Computed values

r²SCAN gives RhCo3Ni2Ga6 (I4/mmm) (remark: doubtful) a formation energy per atom of -0.3 eV/atom. r²SCAN predicts that Ta3V7FeAl (P3m1) has a formation energy per atom of -0.1 eV/atom. PBEsol gives V3C (Cmcm) a formation energy per atom of -0.4 eV/atom. WC gives Li4HF3 (Pm-3m) a formation energy per atom of -2.5 eV/atom. HSE06 gives ZnIn2S2TeSe (P1) a formation energy per atom of -0.7 eV/atom. SCAN+rVV10 gives AgAlSnSe4 (I-4) (remark: doubtful: it includes the strain energy of another functional's geometry) a formation energy per atom of -0.5 eV/atom. SevenNet-l3i5 (machine-learned potential) predicts that Au7Ag2 (P-31m) has a formation energy per atom of 0.0 eV/atom. WC gives SnGe8Si3 (P3m1) (remark: doubtful: it includes the strain energy of another functional's geometry) a formation energy per atom of 0.1 eV/atom. r²SCAN+rVV10 predicts that HfSn2PtSe8 (P2/m) (remark: doubtful: it includes the strain energy of another functional's geometry) has a formation energy per atom of -0.7 eV/atom. PBEsol gives La2Pd3CuSi4 (P-4m2) a formation energy per atom of -0.9 eV/atom. OFR2 gives TiTaIrNi5 (Pmm2) (remark: doubtful: it includes the strain energy of another functional's geometry) a formation energy per atom of -0.5 eV/atom. LDA gives BaSrSb2O6 (Cm) (remark: doubtful: it includes the strain energy of another functional's geometry) a formation energy per atom of -2.4 eV/atom.